Simulation summary

formula	space group	case	theory	remark	result	experiment
Cu4Al	I4/m	(101) surface, 9.2 Å film	PBEsol	-	surface energy 1.9 J/m²	-
LaFeCN	P4/nmm	-	r2SCAN-L	-	density of states within about 0.4 eV of the Fermi level 0.418 states/eV per atom	-
SrScSb	P4/nmm, tetragonal	(100) surface, 9.0 Å film	WC	-	work function 2.3 eV	-
ScHf3Zr2	P-62m, hexagonal	neutral Zr on the Sc site, 48-atom cell, from the pure elements	r2SCAN	-	defect formation energy 0.1 eV	-
Rh3Pt7	C2/m, monoclinic	-	r2SCAN	-	density of states within about 0.2 eV of the Fermi level 1.725 states/eV per atom	-
La3PtSi3	P-1, triclinic	neutral Si monovacancy (next to 2 Si), 28-atom cell	r2SCAN	-	density of states within about 0.4 eV of the Fermi level 0.714 states/eV per atom	-
Y2Ni2O5	P4_2/m, tetragonal	-	HSE06	-	elastic constant C44 45.63 GPa; Poisson's ratio (Hill average) 0.319; longitudinal speed of sound in a polycrystal 6.593 km/s; transverse speed of sound in a polycrystal 3.397 km/s; elastic Debye temperature 503.9 K	-
DyRh2Si2	I4/mmm, tetragonal	-	HISS	-	density of states within about 0.4 eV of the Fermi level 0.264 states/eV per atom; spin polarisation near the Fermi level 0.70 %; largest spin moment on one atom 5.056 μB	ordered moment 9.9 μB (for Dy, neutron diffraction)
Ta4Au	Fmmm, orthorhombic	-	PBEsol	-	density of states within about 0.2 eV of the Fermi level 0.972 states/eV per atom; shear modulus (Hill average) 49.56 GPa; Young's modulus (Hill average) 137.7 GPa; Poisson's ratio (Hill average) 0.389; longitudinal speed of sound in a polycrystal 3.952 km/s; transverse speed of sound in a polycrystal 1.682 km/s	-
WPt5	R32, rhombohedral	-	LAK	-	density of states within about 0.4 eV of the Fermi level 0.796 states/eV per atom	-
V2Au3	P4/nmm, tetragonal	-	PBEsol	doubtful	lowest optical phonon at the zone centre (negative if imaginary) 43.86 cm⁻¹	-
V2W	P63/mmc	(10-10) surface, 4.2 Å film	r2SCAN	-	density of states within about 0.2 eV of the Fermi level 1.611 states/eV per atom	-
Sr3CaIrO6	R-3c, rhombohedral	-	r2SCAN+D3(BJ)	-	largest spin moment on one atom 0.518 μB	-
MgRhPdZn	F-43m	Ca substituting for Mg, 1 in 8	rev-vdW-DF2	doubtful: it includes the strain energy of another functional's geometry	substitution energy 0.4 eV	-
Ag2SiSe3	P21/c	(010) surface, 10.3 Å film	N12	-	ionization potential 5.2 eV	-
Rb2ZnGe	Cmcm, orthorhombic	neutral Li interstitial defect, 32-atom cell	r2SCAN	doubtful: the moment doesn't fit the electron count, so bands are partly filled on this k-mesh	net spin moment of the cell 0.750 μB; largest spin moment on one atom 0.045 μB	-
NiCo2Te4	I4_1/amd, tetragonal	neutral Ni monovacancy, 28-atom cell	r2SCAN	-	mean outward shift of the defect site's first shell of neighbours 0.022 Å; largest shift of a host atom 0.023 Å	-
Pb3SnO6	R-3, rhombohedral	As at the Sn position, 1 in 4	AM05	doubtful: it includes the strain energy of another functional's geometry	substitution energy 1.3 eV	-
BaVS3	C2221	(110) surface, 11.4 Å film	r2SCAN	-	surface energy 0.3 J/m²	-
Cd5HgTe6	P1, triclinic	Mn at the Cd position (site 4 of 5), 1 in 10	r2SCAN	-	net spin moment of the cell 5 μB; largest spin moment on one atom 4.531 μB	-
Zr3Se4	C2/m, monoclinic	-	r2SCAN+SOC	-	density of states within about 0.2 eV of the Fermi level 0.533 states/eV per atom	-
Cu2CdSiS2Se2	Fmm2, orthorhombic	-	HSE06	-	calculated smallest direct gap 1.885 eV	-
MgAg2GeS4	I-4	(100) surface, 11.3 Å film	HSE06	-	ionization potential 6.8 eV	-
FeRhS4	P2_1/c, monoclinic	(001) surface, 11.0 Å film	r2SCAN+rVV10	-	ionization potential 4.9 eV	-
Ti2PdSi2	C2/m, monoclinic	Sn at the Si position (next to 3 Pd, 1 Si and 5 Ti), 1 in 12	PBEsol	-	density of states within about 0.4 eV of the Fermi level 0.630 states/eV per atom	-
BaPbZr2O6	Cm	-	r2SCAN	-	calculated widest gap near the Fermi level 3.950 eV; calculated gap between filled and empty levels 3.950 eV	-
MgAs2O6	P-31m, trigonal	-	PBEsol	-	hole mass (harmonic mean over directions) 3.128 m_e; shear modulus (Hill average) 82.23 GPa; Young's modulus (Hill average) 206.9 GPa; elastic constant C11 352.1 GPa; elastic constant C12 136.9 GPa	-
Ga2AlN3	Pm, monoclinic	neutral Ga monovacancy (site 4 of 4), 48-atom cell	TASK	-	net spin moment of the cell 3 μB; largest spin moment on one atom 0.548 μB	-
LuCuAs2	P4/nmm, tetragonal	-	HSE06	-	density of states within about 0.4 eV of the Fermi level 0.156 states/eV per atom	-
Pd2Se3	-	neutral Pd monovacancy in a sheet, 20-atom cell	HSE06	-	work function 5.6 eV	-
HfTiSi	Pnma, orthorhombic	(010) surface, 3.6 Å film	optB88-vdW	-	density of states within about 0.2 eV of the Fermi level 1.774 states/eV per atom	-
MgRh4NiIn2	P4/mmm, tetragonal	neutral Rh monovacancy, 32-atom cell, from the pure elements	r2SCAN	-	defect formation energy 1.1 eV	-